First-principles data

RPBE//r2SCAN+rVV10 gives initially clean monoclinic HfO2(-111) with 6.9 HCl per nm² adsorbed (1.31 nm^2 surface supercell) (remark: a rebuilt layer, which a real surface needn't reach) a modification-induced vacuum level shift, measured against the potential deep inside the slab of 1.46 eV.

HSE06 predicts that oxygen vacancy near the a-Al2O3/a-SiO2 interface (site in the amorphous SiO2 film, 4.7 Å off interface 1, CN = 2 (Si)) (remark: one site in one model) has a net spin magnetic moment in charge state +2 of 0.00 μB and a R_min(Si-Si) across the vacancy (charge +2) of 5.67 Å.

DD-PBE0 on HSE06 geometries predicts that a N–vacancy defect pair (N(O)–V(O)) in monoclinic ZrO2 (P21/c, monoclinic) (charge 0, spin 1/2, on the O site with 4 Zr at a mean 2.21 Å and the O site with 3 Zr at a mean 2.09 Å, about C1 symmetry, nucleus: Zr with 6 O at 2.04 to 2.27 Å, with the most spin) has a Voronoi spin population of the atom of 0.294 electrons.

PBEsol on r2SCAN geometries gives the coherent (111) twin boundary in cubic GaAs (F-43m, cubic) (rotational twin, free-hole concentration 2×10²⁰ cm⁻³) (remark: not checked against measurements) a fault energy per unit area of 22.4 mJ/m².